r2SCAN gives a (100) slab of C15 HfFe₂ (Hf termination above 2 Fe and, on the other side, 2 Fe termination above Hf) a mean surface excess energy per unit area of 2.75 J m-2 and an average tensile surface stress (τ11 + τ22)/2 of 1.5 N/m. r2SCAN gives an excess electron self-trapped as a small polaron in Y₂Hf₂O₅Se₂ (space group I4/mmm) (remark: no self-trapped carrier was found) a polaron self-trapping energy of 0.00 eV.